We ran PBEsol on Hf2Ga5 (space group P4/mbm) (remark: without LO-TO splitting) and found that its ω_max(Γ) is 229 cm^-1.